Computed values

Cu2Ag3Au2 (Cmmm)
functional: r2SCAN
V_zz(Cu): 1.68 ×10²¹ V/m²
η_Q(Cu): 0.14
Cu NQCC (absolute value): 8.93 MHz
Cu NQR frequency ν_NQR (highest line): 4.48 MHz

Pd14GaAl (P4/mmm)
functional: r2SCAN
Pd 4d projected DOS at the Fermi level (states/eV per Pd atom): 1.02
Ga 4s projected DOS at the Fermi level (states/eV per Ga atom): 0.059
Ga 4p projected DOS at the Fermi level (states/eV per Ga atom): 0.20
Al 3p projected DOS at the Fermi level (states/eV per Al atom): 0.18